Task: estimate the HSE06 on r²SCAN geometries result for Cu on Al's site at the Al core of the 30° Shockley partial in AlSb (space group F-43m) (Burgers vector 1/6⟨112⟩, line along ⟨110⟩, glide plane (111), core structure: glide set, with its core atoms paired along the line, one defect per 17.5 Å of line) (remark: not checked against measurements).
Answer: most stable charge state at the dislocation core with the Fermi level at mid-gap 0.00 e, stable q (bulk site, E$_F$ − E$_V$ = E$_g$/2) -2 e, +1/0 charge-state transition energy at the dislocation core, referenced to the bulk valence band edge 0.32 eV, 0/-2 charge-state transition energy at the dislocation core, referenced to the bulk valence band edge 1.10 eV, Fermi level above the bulk VBM at which the defect in the bulk changes between charge states +1 and 0 0.00 eV and Fermi level above the bulk VBM at which the defect in the bulk changes between charge states 0 and -1 0.20 eV

Q: What does HSE06 on r²SCAN geometries give for V interstitial at the perfect screw dislocation in silicon (space group Fd-3m, No. 227) (Burgers vector 1/2⟨110⟩, line along ⟨110⟩, core structure: glide set, reconstructed with a double period, one defect per 15.4 Å of line) (remark: not checked against measurements)?
A: The most stable charge state at the dislocation core with the Fermi level at mid-gap is 1 e, the stable q (bulk site, E$_F$ − E$_V$ = E$_g$/2) is 1 e, the +1/0 charge-state transition energy at the dislocation core, referenced to the bulk valence band edge is 0.67 eV, the Fermi level above the bulk VBM at which the defect in the bulk changes between charge states +2 and +1 is 0.44 eV and the Fermi level above the bulk VBM at which the defect in the bulk changes between charge states +1 and 0 is 1.00 eV.

Q: What does HSE06 on r²SCAN geometries give for Cu_Ga at an a-type edge threading dislocation in gallium nitride (space group P6$_3$mc, No. 186) (Burgers vector 1/3⟨11-20⟩, line along [0001], glide plane (1-100), core structure: 8 ring, one defect per 10.4 Å of line) (remark: not checked against measurements)?
A: The most stable charge state at the dislocation core with the Fermi level at mid-gap is -1 e, the stable q (bulk site, E$_F$ − E$_V$ = E$_g$/2) is -1 e, the 0/-1 charge-state transition energy at the dislocation core, referenced to the bulk valence band edge is 1.27 eV, the -1/-2 charge-state transition energy at the dislocation core, referenced to the bulk valence band edge is 2.54 eV, the Fermi level above the bulk VBM at which the defect in the bulk changes between charge states +1 and 0 is 0.30 eV and the Fermi level above the bulk VBM at which the defect in the bulk changes between charge states 0 and -1 is 0.99 eV.

Q: What does r2SCAN give for Fe on Ga's site at the Sb core of the 30° Shockley partial in GaSb (space group F-43m) (Burgers vector 1/6⟨112⟩, line along ⟨110⟩, glide plane (111), core structure: glide set, with its core atoms paired along the line, one defect per 17.3 Å of line) (remark: not checked against measurements)?
A: The most stable charge state at the dislocation core with the Fermi level at mid-gap is -1 e, the stable q (bulk site, E$_F$ − E$_V$ = E$_g$/2) is -1 e and the Fermi level above the bulk VBM at which the defect in the bulk changes between charge states 0 and -1 is 0.12 eV.